Calculated properties

When monoclinic TiTaNb2W4 (space group C2/m) is calculated with r2SCAN meta-GGA, the energy of formation is -0.03 eV per atom.

When monoclinic GaAl4AsSb4 (space group Cm) is calculated with r2SCAN meta-GGA, the energy of formation is -0.31 eV per atom.